the reaction SiCl4* → SiCl3* + Cl* on Ni-terminated δ-Ni2Si(100) (axes b < a < c) precovered with 5.7 CO per nm², 1.05 nm² cell
functional: r²SCAN+rVV10//rev-vdW-DF2
remark: the same calculation in rev-vdW-DF2 missed its lab check on clean surfaces' barriers; the layer rearranges into a higher form than its reference, and a lower one may exist
forward activation barrier from the adsorbed reactant: 0.66 eV

the reaction Zr(N(CH3)2)3(Cp)* → Zr(cyclo[CCHCHCHCH])(N(CH3)2)3* + H* on Al-terminated D023-ZrAl3(110)
functional: r²SCAN+rVV10//rev-vdW-DF2
remark: the same calculation in rev-vdW-DF2 missed its lab check
forward activation barrier from the adsorbed reactant: 1.18 eV
transition-state energy relative to the gas-phase reactant: -0.66 eV

reaction NiCp(NO)* → Ni(cyclo[CCHCHCHCH])(NO)* + H* on Ni/Si-terminated NiSi(111) precovered with 7.8 Ni per nm², 1.16 nm² of surface per periodic cell
functional: RPBE//rev-vdW-DF2
forward activation barrier from the adsorbed reactant: 0.88 eV
transition-state energy relative to the gas-phase reactant: -0.62 eV

MoOCl3* → MoOCl2* + Cl* on Mo(110) precovered with 14.3 Zn/nm², 1.12 nm² of surface per periodic cell
functional: rev-vdW-DF2
remark: this method missed its lab check on clean surfaces' barriers
forward activation barrier from the adsorbed reactant: 0.24 eV
transition-state energy relative to the gas-phase reactant: -1.56 eV
E_TS(covered) − E_TS(clean), both relative to the gas phase: 3.60 eV

SiH4* → SiH3* + H* on Rh(111) with 2.5 Me-amd per nm², 1.57 nm² cell, Me-amd: N,N'-dimethylacetamidinate
functional: optB88-vdW//rev-vdW-DF2
remark: the same calculation in rev-vdW-DF2 missed its lab check on clean surfaces' barriers; it may split as it lands; the path may rise further; only an estimate, as no saddle converged
forward activation barrier from the adsorbed reactant: 0.08 eV

reaction Sc(Me-amd)3* → Sc(CH3NC(CH3)NCH2)(Me-amd)2* + H* on Al/Sc-terminated Al3Sc(111) precovered with 10.3 Sc per nm², 2.03 nm² cell, Me-amd: N,N'-dimethylacetamidinate
functional: RPBE//rev-vdW-DF2
remark: the surface itself rearranges; the barrier may be too high, as the path starts above the reactants' lowest state
forward activation barrier from the adsorbed reactant: 0.60 eV

the reaction AlCl3* → AlCl2* + Cl* on Al-terminated RuAl(100) precovered with 1.9 dmbd per nm², 1.61 nm² cell, dmbd: 2,3-dimethylbutadiene
functional: rev-vdW-DF2
remark: this method missed its lab check on clean surfaces' barriers; the saddle has no imaginary mode on a rigid slab; the layer rearranges into a higher form than its reference, and a lower one may exist
forward activation barrier from the adsorbed reactant: 1.05 eV
transition-state energy relative to the gas-phase reactant: -1.45 eV

elementary step CH3CH(CH3)NCHCNCH(CH3)CH3* → CH3CH(CH3)NCHCNC(CH3)CH3* + H* at the Co/Si-terminated (110) surface of CoSi2
functional: rev-vdW-DF2
remark: this method missed its lab check
forward activation barrier from the adsorbed reactant: 1.05 eV

the reaction CH3C(CH3)NCHCH* → CH3CCH3* + CHCHN* on Al-terminated NiAl(100)
functional: r²SCAN+rVV10//rev-vdW-DF2
remark: the same calculation in rev-vdW-DF2 missed its lab check
forward activation barrier from the adsorbed reactant: 0.84 eV

dissociation of CH2CHCH2* into CH2CCH2* and H* on the Si-terminated NiSi2(111) surface precovered with 2.6 Si atoms/nm², 1.15 nm² of surface per periodic cell
functional: r²SCAN+rVV10//rev-vdW-DF2
remark: the same calculation in rev-vdW-DF2 missed its lab check on clean surfaces' barriers; the surface itself rearranges
forward activation barrier from the adsorbed reactant: 1.52 eV
E_a,rev (from separately adsorbed products): 1.68 eV
E_TS(covered) − E_TS(clean), both relative to the gas phase: 0.30 eV

decomposition of CCHCHCHCC* into CCCHCHCC* and H* over Si/Ti-terminated TiSi2(131) in the C54 phase (lattice constants ordered a < b < c)
functional: r²SCAN+rVV10//rev-vdW-DF2
remark: the same calculation in rev-vdW-DF2 missed its lab check; the surface itself rearranges; a much lower path may exist
forward activation barrier from the adsorbed reactant: 1.57 eV

the reaction Ir(CH2CHCH2)3* → Ir(CH2CHCH2)2* + CH2CHCH2* on Ir(111) precovered with 5.0 O per nm², 1.61 nm² cell
functional: RPBE//rev-vdW-DF2
remark: DFT didn't follow the whole path; the reactant is unbound in this method, so this means little
forward activation barrier from the adsorbed reactant: 0.39 eV

reaction Al(CH3CH(CH2)CH3)Cl* → Al(CH3CH(CH2)CH3)* + Cl* on Al/Cu-terminated θ-CuAl2(101)
functional: optB88-vdW//rev-vdW-DF2
remark: the same calculation in rev-vdW-DF2 missed its lab check
forward activation barrier from the adsorbed reactant: 0.37 eV

the reaction HfHCpCl* → HfHCl* + (Cp)* on Hf/N-terminated HfN(100)
functional: r²SCAN+rVV10//rev-vdW-DF2
remark: the same calculation in rev-vdW-DF2 missed its lab check; close to its periodic image, so may depend on the cell's size; a much lower path may exist; DFT didn't follow the whole path
forward activation barrier from the adsorbed reactant: 1.54 eV

elementary step H2O* ⟶ OH* + H* on a Ru(10-15) surface precovered with 2,3-dimethylbutadiene at 1.2 nm⁻², 1.69 nm² cell, dmbd: 2,3-dimethylbutadiene
functional: r²SCAN+rVV10//rev-vdW-DF2
remark: the same calculation in rev-vdW-DF2 missed its lab check on clean surfaces' barriers
forward activation barrier from the adsorbed reactant: 0.50 eV
E_a,rev (from separately adsorbed products): 1.53 eV

Cl transfer to the surface (Ti(CH3)Cl3* → Ti(CH3)Cl2* + Cl*) on the Al-terminated Al3Ti(110) slab with a preadsorbed H layer of 17.1 atoms nm⁻², 1.4 nm² of surface per periodic cell
functional: rev-vdW-DF2
remark: this method missed its lab check on clean surfaces' barriers; the search may have missed a lower arrangement of the layer
forward activation barrier from the adsorbed reactant: 0.14 eV